DFT (PBEsol) run on Sn5Ge2Pb3 (Imm2) (remark: without LO-TO splitting) finished: highest zone-center phonon frequency = 207 cm⁻¹